According to DFT (r2SCAN), substitutional aluminum on the platinum site (next to 9 Cu and 3 Pt) in PtCu [Pmc2_1] (1 in 12) has a lattice parameter a of 3.799 angstrom, a b of 7.983 angstrom, a lattice parameter c of 5.330 angstrom, an average distance from the dopant site to its 12 nearest neighbors of 2.638 angstrom and an atomic volume change ΔΩ/Ω_0 of -0.401 %. According to hybrid DFT (HSE06), a (001) slab of dicalcium nitride hydride (Ca2NH) [Fd-3m] (12.5 Å film) has a surface energy γ of 0.62 J/m^2. At the hybrid DFT (HSE06) level, the (101) surface of AgAlSe2 [P42/m] (4.3 Å film) shows a surface energy γ of 0.34 J/m^2. According to SevenNet-l3i5 (machine-learned potential), ZrCo4Ge6 [I-42m] has a formation enthalpy of -0.33 eV per atom. According to r2SCAN+rVV10, substitutional titanium on the gallium site (site 3 of 6) in Ga6AlP3As4 [Cm] (1 in 18) has a substitution energy E_sub of 0.57 eV. According to hybrid DFT (HSE06), a (11-20) slab of ScHf3C2S2 [P3m1] (6.7 Å film) (remark: doubtful: it includes the strain energy of another functional's geometry) has a surface energy γ of 2.39 J/m^2. According to DFT (r2SCAN), a neutral Ga vacancy (site 3 of 3) in HfRh4Ga3 [P4/mmm] (32-atom cell) has an electronic density of states near the Fermi level (within about 0.4 eV) of 0.279 states/eV per atom. At the r2SCAN+SOC level, In substituting for Au in Mg3Au [P63cm] (1 in 6) (remark: doubtful: it includes the strain energy of another functional's geometry) shows a substitution energy E_sub of 1.39 eV. At the EV93 level, a (100) slab of In2STe2 [Imm2] (8.7 Å film) shows an ionization potential of 5.26 eV. According to hybrid DFT (HSE06), zirconium boride (ZrB2) [P-3m1] has an electronic density of states near the Fermi level (within about 0.4 eV) of 0.081 states/eV per atom. According to hybrid DFT (HSE06), a neutral vacancy on the niobium sublattice (site 4 of 5) in TaNb14Mo [P4/mmm] (32-atom cell) has an electronic density of states near the Fermi level (within about 0.4 eV) of 1.003 states/eV per atom. At the DFT (r2SCAN) level, NaCd2InS4 [I-42m] shows a cell volume per atom of 26.0 Å³ per atom. According to DFT (LDA), a (10-10) slab of ZrTiSn [P-62m] (12.9 Å film) has a WF of 3.58 eV. At the PET-OMAD-S (machine-learned potential) level, RbNbI2Cl4 [P-1] (remark: doubtful: the cell and its end members may not have kept one structure) shows an excess enthalpy over a mechanical mixture of R-3 RbNbCl6 and R-3 RbNbI6 of 10.62 meV per atom. According to hybrid DFT (HSE06), substitutional phosphorus on the tellurium site (site 7 of 8) in Hg10SSeTe8 [P1] (1 in 16) has a calculated electronic gap between occupied and empty levels of 0.000 eV. According to DFT-PBEsol, a (111) film of Ag3ZnIn8 (about 11 Å thick, with Sn for the outermost In) has an electronic density of states near the Fermi level (within about 0.2 eV) of 0.477 states/eV per atom. According to PET-MAD-S 1.6 (machine-learned potential), the (11-20) surface of SrCaNF [R3m] (9.0 Å film) has a surface energy γ of 1.15 J/m^2. According to SCAN+rVV10, a (010) slab of ZrInSb2 [Amm2] (5.9 Å film) (remark: doubtful) has an electronic density of states near the Fermi level (within about 0.2 eV) of 0.565 states/eV per atom. According to DFT (r2SCAN), the (010) surface of CuMnBiSe3 [P21/m] (5.9 Å film) (remark: not the ground state) has an ionization potential of 4.52 eV. According to hybrid DFT (HSE06), Hf substituting for Ti in Ti2In5 [P4/mbm] (1 in 8) has a substitution energy E_sub of -0.06 eV. According to r2SCAN+rVV10, substitutional cadmium on the manganese site in BaMnFeAs2 [I-4m2] (1 in 5) has an electronic density of states near the Fermi level (within about 0.4 eV) of 0.545 states/eV per atom, a spin polarization P close to the Fermi level of -12.16 %, a net spin magnetic moment per cell of 32.23 μB and a maximum site-projected spin moment of 3.884 μB. At the TM level, a (010) slab of HfPt3Pd4 [Immm] (4.0 Å film) shows a WF of 4.93 eV. At the DFT-PBEsol level, HfRuFeGa [F-43m] shows a net spin moment of 0.21 Bohr magnetons per atom. According to DFT-PBEsol, BeZnSeTe [Pmm2] has a calculated largest gap near E_F of 1.412 eV and a calculated electronic gap between occupied and empty levels of 1.412 eV.